Calculated properties

We ran VASP (PBEsol with hybrid band edges) on the 3C polytype of SiC containing 10^20.5 Al dopant atoms/cm³ after growth at 1400 °C in a 10^−1 bar hydrogen ambient with anion share 0.9 (remark: hydrogen from H2 or its compound with the anion, whichever gives it the lower chemical potential) and found that its log10 of the holes per cm³ is 20.06, its log10 of the compensating charge per cm³ is 20 and its supersaturation is 0.820 eV.
When Si:Ga ([Ga] = 10^20.4 cm⁻³) grown at 1200 °C is calculated with HSE (25% exact exchange in Si, 33% in Ge) defect energies with mass action, the log10 of the holes per cm³ is 20.40 and the supersaturation is 0.211 eV.
When niobium-doped WSe2 with a dopant concentration of 10^20.5 cm⁻³, annealed at 475 °C after growth at 1100 °C, an anion share of 0.8 and a hydrogen partial pressure of 10^−1.5 bar is calculated with VASP (PBEsol), the log10 of the holes per cm³ is 20.50, the acceptor level is 0.0789 eV, the log10 of the solubility per cm³ is 21.17 and the supersaturation is -0.451 eV.
When SnO doped to 10^19.05 cm⁻³ with sodium and grown at 545 °C with the anion chemical potential a fraction 1 of the way from the anion-poor to the anion-rich limit is calculated with our DFT code (r2SCAN), the log10 of the holes per cm³ is 19.41, the acceptor level is 0.0606 eV, the log10 of the compensating charge per cm³ is 12.16 and the supersaturation is -0.203 eV.
We ran VASP (PBEsol with hybrid band edges) on GaAs grown in a hydrogen ambient (10^0 bar, 1000 °C, anion share 0.58) with Be at a doping level of 10^19 cm⁻³ and found that its log10 of the holes per cm³ is 19.00, its log10 of the compensating charge per cm³ is 16.41, its log10 of the solubility per cm³ is 20.53 and its supersaturation is -0.724 eV.
When the 4H polytype of SiC containing 10^17.5 Al atoms/cm³ and 10^17.2 Sn atoms/cm³ as dopants after growth at 1700 °C in a 10^−1 bar hydrogen ambient with anion share 1 is calculated with our DFT code (r2SCAN) (remark: hydrogen from H2 or its compound with the anion, whichever gives it the lower chemical potential), the log10 of the holes per cm³ is 17.09, the log10 of the compensating charge per cm³ is 12.18, the log10 of the solubility per cm³ is 20.18 and the supersaturation is 0.318 eV.
We ran VASP (PBEsol with hybrid band edges) on WS2 doped to 10^20.7 cm⁻³ with niobium and grown at 1100 °C with the anion chemical potential a fraction 0.8 of the way from the anion-poor to the anion-rich limit and found that its log10 of the holes per cm³ is 20.70, its acceptor level is 0.186 eV, its log10 of the solubility per cm³ is 20.50 and its supersaturation is 0.140 eV.
We ran HSE (33% exact exchange) defect energies in mass action on GaP doped to 10^18.2 cm⁻³ with beryllium and grown at 750 °C with the anion chemical potential a fraction 0.4 of the way from the anion-poor to the anion-rich limit and found that its log10 of the holes per cm³ is 18.10 and its supersaturation is -0.231 eV.
We ran our DFT code (r2SCAN) on lithium-doped SnS with a dopant concentration of 10^18.5 cm⁻³, annealed at 250 °C after growth at 300 °C, an anion share of 1 and a hydrogen partial pressure of 10^−2 bar (remark: hydrogen from H2 or its compound with the anion, whichever gives it the lower chemical potential) and found that its log10 of the holes per cm³ is 19.45, its log10 of the solubility per cm³ is 20.16 and its supersaturation is -0.319 eV.
When InSe doped to 10^15.3 cm⁻³ with zinc and grown at 370 °C with the anion chemical potential a fraction 1 of the way from the anion-poor to the anion-rich limit is calculated with HSE06 defect energies in mass action, the log10 of the holes per cm³ is 15.13, the log10 of the compensating charge per cm³ is 12.28 and the supersaturation is 0.120 eV.
When CuI, doped with 10^16 cm⁻³ Na, grown at 200 °C with anion share 0.69 is calculated with VASP (PBEsol with hybrid band edges), the log10 of the holes per cm³ is 18.53, the acceptor level is 0.150 eV, the log10 of the compensating charge per cm³ is 16.51 and the supersaturation is 0.0299 eV.
When GaSb doped to 10^20.1 cm⁻³ with zinc and grown at 500 °C with the anion chemical potential a fraction 0.7 of the way from the anion-poor to the anion-rich limit is calculated with VASP (PBEsol with hybrid band edges), the log10 of the holes per cm³ is 20.10, the log10 of the solubility per cm³ is 20.20 and the supersaturation is -0.0498 eV.
When GaAs doped to 10^17.65 cm⁻³ with zinc and grown at 800 °C with the anion chemical potential a fraction 1 of the way from the anion-poor to the anion-rich limit is calculated with HSE (33% exact exchange) defect energies in mass action, the log10 of the holes per cm³ is 17.53, the log10 of the solubility per cm³ is 19.50 and the supersaturation is -0.768 eV.
We ran our DFT code (r2SCAN) on GaAs doped to 10^16.1 cm⁻³ with cadmium and grown at 875 °C with the anion chemical potential a fraction 0.5 of the way from the anion-poor to the anion-rich limit and found that its log10 of the holes per cm³ is 16.10 and its supersaturation is -1.25 eV.
We ran VASP (PBEsol with hybrid band edges) on BAs, doped with 10^19 cm⁻³ Be and 10^15.37 cm⁻³ N, grown at 900 °C with anion share 0.5 and 10^−1 bar of hydrogen, annealed at 600 °C and found that its log10 of the holes per cm³ is 19.00, its acceptor level is 0.0474 eV and its supersaturation is 1.40 eV.
We ran VASP (PBEsol with hybrid band edges) on SnSe doped to 10^19.58 cm⁻³ with sodium and grown at 520 °C with the anion chemical potential a fraction 1 of the way from the anion-poor to the anion-rich limit and found that its log10 of the holes per cm³ is 19.60, its log10 of the compensating charge per cm³ is 14.89 and its supersaturation is -0.187 eV.
When GaAs doped to 10^19.12 cm⁻³ with zinc and grown at 1000 °C with the anion chemical potential a fraction 0.2 of the way from the anion-poor to the anion-rich limit is calculated with our DFT code (r2SCAN), the log10 of the holes per cm³ is 19.12, the log10 of the solubility per cm³ is 20.45 and the supersaturation is -0.724 eV.
When GaAs incorporating 35% GaP and 10^18.9 magnesium atoms per cm³, grown at 1000 °C with anion share 0.75 under a hydrogen pressure of 10^−1 bar and subsequently heat-treated at 475 °C is calculated with VASP (PBEsol with hybrid band edges), the log10 of the holes per cm³ is 18.85, the acceptor level is 0.0269 eV and the supersaturation is -0.0520 eV.
When a sample of ZnTe grown at 770 °C (anion share 0.96) with 10^19.42 Na and 10^20.7 S dopant atoms per cubic centimeter is calculated with VASP (PBEsol with hybrid band edges), the log10 of the holes per cm³ is 18.30, the acceptor level is 0.0447 eV, the log10 of the compensating charge per cm³ is 18.98 and the supersaturation is 0.114 eV.
We ran VASP (PBEsol with hybrid band edges) on CdTe doped to 10^17.5 cm⁻³ with arsenic and grown at 450 °C with the anion chemical potential a fraction 0.3 of the way from the anion-poor to the anion-rich limit and found that its log10 of the holes per cm³ is 16.94, its acceptor level is 0.0729 eV, its log10 of the compensating charge per cm³ is 17.26 and its supersaturation is 0.174 eV.
When Ge co-doped with Ga (10^20.28 cm⁻³) and Sn (10^20.5 cm⁻³) and grown at 870 °C is calculated with VASP (PBEsol with hybrid band edges), the log10 of the holes per cm³ is 20.28, the acceptor level is 0.00817 eV, the log10 of the compensating charge per cm³ is 14.28, the log10 of the solubility per cm³ is 20.65 and the supersaturation is -0.254 eV.
When Ge:B ([B] = 10^18.1 cm⁻³) grown at 575 °C is calculated with our DFT code (r2SCAN), the log10 of the holes per cm³ is 18.33, the acceptor level is 0.00697 eV, the log10 of the solubility per cm³ is 17.35 and the supersaturation is 0.128 eV.
When Ge:Ga ([Ga] = 10^20 cm⁻³) grown at 850 °C is calculated with VASP (PBEsol), the log10 of the holes per cm³ is 20.00, the acceptor level is 0.00790 eV and the supersaturation is -0.693 eV.
We ran VASP (PBEsol) on a sample of ZnTe grown at 830 °C (anion share 0.8) with 10^17.26 Cu and 10^17.5 S dopant atoms per cubic centimeter and found that its log10 of the holes per cm³ is 18.85, its log10 of the compensating charge per cm³ is 12.17, its log10 of the solubility per cm³ is 20.39 and its supersaturation is -0.664 eV.
When ZnSe–20% MgSe solid solution with 10^18 cm⁻³ Li doping, grown at 1000 °C (anion share 1) is calculated with our DFT code (r2SCAN), the log10 of the holes per cm³ is 17.62, the log10 of the solubility per cm³ is 20.66 and the supersaturation is -1.02 eV.
We ran HSE (33% exact exchange) defect energies in mass action on GaAs containing 23% AlAs, grown at 400 °C at an anion share of 0.42 and doped with cadmium (10^18.65 cm⁻³) and selenium (10^16.5 cm⁻³) and found that its log10 of the holes per cm³ is 18.22 and its supersaturation is 0.510 eV.
We ran VASP (PBEsol with hybrid band edges) on MgTe grown in a hydrogen ambient (10^0 bar, 300 °C, anion share 0.31) with N at a doping level of 10^19.4 cm⁻³ (remark: an upper limit) and found that its log10 of the holes per cm³ is 0.0000.
When InAs incorporating 47% GaAs and 10^16.1 zinc atoms per cm³, grown at 500 °C with anion share 0.2 under a hydrogen pressure of 10^−1 bar and subsequently heat-treated at 400 °C is calculated with our DFT code (r2SCAN), the log10 of the holes per cm³ is 16.29, the log10 of the solubility per cm³ is 19.55 and the supersaturation is -0.723 eV.
When ZnTe, doped with 10^19.33 cm⁻³ P, grown at 1000 °C with anion share 0.25 is calculated with VASP (PBEsol with hybrid band edges), the log10 of the holes per cm³ is 19.31, the acceptor level is 0.0447 eV, the log10 of the compensating charge per cm³ is 18.01 and the supersaturation is -0.0145 eV.
We ran our DFT code (r2SCAN) on a sample of SnSe grown at 400 °C (anion share 1) with 10^18 Na and 10^18.4 Pb dopant atoms per cubic centimeter and found that its log10 of the holes per cm³ is 19.73, its acceptor level is 0.00104 eV, its log10 of the compensating charge per cm³ is 12.14, its log10 of the solubility per cm³ is 20.18 and its supersaturation is -0.364 eV.
When Si:B ([B] = 10^19.2 cm⁻³) grown at 1100 °C is calculated with VASP (PBEsol with hybrid band edges), the log10 of the holes per cm³ is 19.20, the log10 of the compensating charge per cm³ is 12.35, the log10 of the solubility per cm³ is 19.78 and the supersaturation is -0.272 eV.
When (Sb, Cl)-codoped CdTe (10^20.2 and 10^17 cm⁻³, respectively) grown at 400 °C, an anion share of 0.3 and a hydrogen partial pressure of 10^0 bar is calculated with VASP (PBEsol), the log10 of the holes per cm³ is 19.98, the log10 of the compensating charge per cm³ is 19.49 and the supersaturation is 0.725 eV.